Calculated properties

formula  space group  theory  remark  surface area fraction of the dominant form on the equilibrium crystal shape [%]
tetragonal V<sub>3</sub>Cr<sub>2</sub>  I4/mmm  r²SCAN  28% if the elements aren't told apart  19